Calculated properties

HSE06 hybrid DFT run on Cu1 Pd1(112̄0) [R3̄m], 9.4 Å film (remark: doubtful: it includes the strain energy of another functional's geometry) finished: surface energy σ = 1.51 J m-2
PBE0 run on Ag1 Bi1 F4 [I4₁md], Pb_Bi, 1 in 4 finished: computed widest band gap in the vicinity of the Fermi level = 3.110 eV, computed energy of the lowest unoccupied state relative to the highest occupied state = 2.024 eV, net spin magnetization integrated over the cell = 1 μ_B, largest atomic spin magnetic moment = 0.591 μ_B
r2SCAN meta-GGA run on Ba1 In4 Ir1 [Pmma], Al_In (next to 2 Ir), 1 in 16 finished: substitution energy E_sub = -0.55 eV
r2SCAN meta-GGA run on Ir3 Ru2 Zn1(110) [P4/mmm], 5.7 Å film finished: avg. NN distance r_NN = 2.581 angstrom, separation of the film's two opposite outermost atomic planes = 4.183 angstrom, shortest interatomic contact = 2.559 angstrom
r2SCAN meta-GGA run on Ca5YAg3 [Amm2] finished: cell volume per atom = 29.9 Å^3/atom
HSE06 hybrid DFT run on Au1 Co1 F6 [P1̄], two-dimensional (2D) nanosheet, 3 layers finished: computed band gap E_g = 3.24 eV
r2SCAN meta-GGA run on TaNbS5 [C2] finished: computed band gap E_g = 0.56 eV
GGA-PBEsol run on Ag1 Ni4 S8(001) [F4̄3m], 4.8 Å film finished: electronic DOS in a window of about ±0.2 eV centered on the Fermi energy = 0.593 states/eV per atom
r2SCAN meta-GGA run on Cu5 Pd2 Rh1(100) [I4/mmm], 7.6 Å film finished: E_vac − E_F = 4.87 eV
r2SCAN meta-GGA run on Bi1 Ge2 Te3 Y6 [C2/m], Bi_Ge⁰, 36-atom cell finished: average nearest-neighbor outward relaxation at the defect site = 0.169 angstrom, maximum host-atom displacement Δr_max = 0.227 angstrom
r2SCAN meta-GGA run on ordered Sr₀.₈Ca₀.₂Te [I4/mmm], Vac_Te⁰ (next to 6 Sr), 30-atom cell finished: computed widest band gap in the vicinity of the Fermi level = 1.496 eV, computed energy of the lowest unoccupied state relative to the highest occupied state = 0.262 eV
GGA-PBEsol run on Al1 C2 Hf4 Te1 [P6̄m2] finished: cell volume per atom = 16.7 Å^3/atom